We ran transition-state theory on r2SCAN+rVV10 on one Ne atom in organosilicate glass (SiCOH) with two methyl groups to three Si (modelled as Si27C18O45H54) (at one cell's bottleneck, centred 2.07 Å from the nearest atom of the undisturbed glass, closest contact Ne to H 2.48 Å) (remark: not checked against measurements; the glass is a bond-switching model; uncertain by an order of magnitude or more; a real film may be far more permeable) and found that its log₁₀ gas permeability in mol·m/(m²·s·Pa), that cell, dilute limit, 25 °C is -12.5, its log₁₀ gas permeability in mol·m/(m²·s·Pa), that cell, dilute limit, 200 °C is -12.7 and its log₁₀ gas permeability in mol·m/(m²·s·Pa), that cell, dilute limit, 400 °C is -12.7.
When one triplet O2 molecule in amorphous SiO2 of ordinary density, built by bond switching (at one cell's bottleneck, in a ring of 7 Si and 7 O atoms, centred 2.44 Å from the nearest atom of the undisturbed glass, closest contact O to O 2.51 Å) is calculated with transition-state theory on r2SCAN+rVV10 (remark: this method missed its lab check on average over such films; the glass is a bond-switching model; the search can miss sites where the gas takes an electron or reacts; uncertain by an order of magnitude or more; this model of silica is too open, and so too permeable), the log₁₀ gas permeability in mol·m/(m²·s·Pa), that cell, dilute limit, 25 °C is -20.1, the log₁₀ gas permeability in mol·m/(m²·s·Pa), that cell, dilute limit, 200 °C is -18.3, the log₁₀ gas permeability in mol·m/(m²·s·Pa), that cell, dilute limit, 400 °C is -17.3 and the log₁₀ gas permeability in mol·m/(m²·s·Pa), that cell, dilute limit, 900 °C is -16.2.
When one CH4 molecule in SiCO glass without hydrogen (carbon content 9 at.%, represented by Si₄₂C₁₀O₆₄) (in the ring of 9 Si and 9 O forming one cell's limiting constriction, whose centre lies 2.44 Å from the nearest atom of the undistorted network, shortest contact 2.21 Å for H···O) is calculated with transition-state theory on r2SCAN+rVV10 (remark: not checked against measurements; the glass is a bond-switching model; may hold only below about 10^5 Pa; uncertain by an order of magnitude or more; a real film may be far more permeable), the log₁₀ gas permeability in mol·m/(m²·s·Pa), that cell, dilute limit, 25 °C is -27.4.
We ran transition-state theory on r2SCAN+rVV10 on one Ar atom in amorphous SiOCN with 11% H (modelled as Si40O40N18C10H14) (at one cell's bottleneck, in a ring of 7 Si, 2 N and 5 O atoms, centred 1.81 Å from the nearest atom of the undisturbed glass, closest contact Ar to O 2.50 Å) (remark: not checked against measurements; the glass is a bond-switching model; may hold only below about 10^5 Pa; uncertain by an order of magnitude or more; a real film may be far more permeable) and found that its log₁₀ gas permeability in mol·m/(m²·s·Pa), that cell, dilute limit, 25 °C is -59.2.